{"compound": "c-Si", "system": "C–F defect pair (C_i–F_i), charge 0, Cs symmetry, local vibrational mode: the highest of 3", "method": "HSE06 at r2SCAN's lattice", "vibrational wavenumber in the harmonic approximation using a cell with 64 sites and a single k point [cm^-1]": 901}